First-principles data

At the GGA-PBEsol level, F₅GaK₂ (P4/mmm) (remark: doubtful) shows a harmonic mean of the directional hole effective masses of 3.859 m0.
At the r²SCAN level, TaV₂ (P3̄m1) shows an average DOS within approximately ±0.2 eV of the Fermi level of 1.558 states/eV per atom, a ⟨vF⟩ of 2.946 10⁵ m/s, a direction-averaged Drude plasma frequency of 6.216 eV, a Drude plasma frequency for light polarized in the basal plane of 5.951 eV, a Drude plasma frequency for light polarized along c of 6.713 eV and a product of resistivity and electron mean free path, averaged over directions of 5.021 10⁻¹⁶ Ω m².
At the GGA-PBEsol level, Ir₃Si₂ (C2/m) shows an average DOS within approximately ±0.4 eV of the Fermi level of 0.225 states/eV per atom.
According to EV93, AlKO₄Zn₂ (I4̄2m) has an orientationally averaged electronic relative permittivity εr,∞ of 3.533, a directionally averaged long-wavelength refractive index of 1.880 and a birefringence (ne − no) of -0.086.
At the GGA-PBEsol level, BaTiAs2 (P63/mmc) (on the lattice of BaHfAs2) shows a lowest q = 0 optical phonon frequency ν_opt (minus sign if imaginary) of 58.99 1/cm.
At the HSE level, potassium hexabromohafnate (C2/m) shows a computed band gap Eg of 4.42 eV.
According to GGA-PBEsol, CuIr₄ (I4/m) has an average DOS within approximately ±0.4 eV of the Fermi level of 0.920 states/eV per atom, a Hill-averaged shear modulus GH of 176.3 GPa, an E_VRH of 450.6 GPa, a c11 of 528.7 GPa, a c12 of 240.7 GPa and a c13 of 245.5 GPa.
At the PET-OMAD-S (machine-learned potential) level, AgAl₃CuPt (Pmm2) (remark: without LO-TO splitting) shows a maximum zone-center phonon frequency (no LO-TO splitting) of 331 1/cm.
According to DFT-LDA, PdAuAgIn (I-4m2) has an average DOS within approximately ±0.2 eV of the Fermi level of 0.385 states/eV per atom and a ⟨vF⟩ of 9.428 10⁵ m/s.
At the r²SCAN level, Ge₂Ru₂Y (I4/mmm) (lattice fixed to that of CaRu₂Ge₂) shows a ρ0 × λ (∥ c) of 11.10 10⁻¹⁶ Ω m².
According to HSE, NiRu₂W (P4/mmm) has a V/N of 13.1 Å^3/atom.
According to PET-OMAD-S (machine-learned potential), ordered Cd₀.₂₅Hg₀.₇₅O (Pm3̄m) has a V/N of 13.8 Å^3/atom.
According to HSE, CrZrAs2 (P-3m1) has a heat of formation of -0.87 eV/atom.
According to MACE-MPA-0+D3(BJ) (machine-learned potential), BeCa₃N₂O (P4/mmm) has a heat of formation of -1.70 eV/atom.
According to PBEsol+DMFT, N₄VW₃ (Amm2) (lattice fixed to that of TaW₃N₄) has a computed band gap Eg of 0.00 eV.
At the GGA-PBEsol level, IrRuSi₂ (Pmn2₁) (remark: without LO-TO splitting) shows a maximum zone-center phonon frequency (no LO-TO splitting) of 470 1/cm.